Simulation summary

Within r2SCAN, Y₁₀NiCd₃ in P6₃/mmc is found to have a 4d-projected electron count per Y site in the occupied bands of 2.2, a centre of gravity of the occupied Y 4d states with respect to the Fermi energy of -1.17 eV, a 3d-projected electron count per Ni site in the occupied bands of 8.8, a centre of gravity of the occupied Ni 3d states with respect to the Fermi energy of -2.33 eV, a 4d-projected electron count per Cd site in the occupied bands of 9.9 and a centre of gravity of the occupied Cd 4d states with respect to the Fermi energy of -8.78 eV.

Within r2SCAN, IrAuZn₂ in P4/mmm is found to have a 5d-projected electron count per Ir site in the occupied bands of 8.6, a centre of gravity of the occupied Ir 5d states with respect to the Fermi energy of -2.56 eV, a 5d-projected electron count per Au site in the occupied bands of 9.7, a centre of gravity of the occupied Au 5d states with respect to the Fermi energy of -5.52 eV, a 3d-projected electron count per Zn site in the occupied bands of 10 and a centre of gravity of the occupied Zn 3d states with respect to the Fermi energy of -7.65 eV.

Ir2GeSb in Pmc21 was studied in r2SCAN, where its 5d-projected electron count per Ir site in the occupied bands equals 8.2, its centre of gravity of the occupied Ir 5d states with respect to the Fermi energy equals -3.07 eV, its 4s-projected electron count per Ge site in the occupied bands equals 1.5, its centre of gravity of the occupied Ge 4s states with respect to the Fermi energy equals -9.30 eV, its 4p-projected electron count per Ge site in the occupied bands equals 2.7 and its centre of gravity of the occupied Ge 4p states with respect to the Fermi energy equals -4.25 eV.

Within r2SCAN, Pd5Cu7 in C2/m is found to have a 4d-projected electron count per Pd site in the occupied bands of 9.5, a centre of gravity of the occupied Pd 4d states with respect to the Fermi energy of -2.75 eV, a 3d-projected electron count per Cu site in the occupied bands of 9.8 and a centre of gravity of the occupied Cu 3d states with respect to the Fermi energy of -2.38 eV.